crystal & symmetry & case & theory & work function Φ [eV] \\
\hline
CuNb5Pt4 & P4/mmm & (110) facet, 3.9-Å-thick slab & r2SCAN & 4.20 \\
Au2Mg8Pd & Immm & (001) facet, 12.5-Å-thick slab & v2-sregTM & 3.91 \\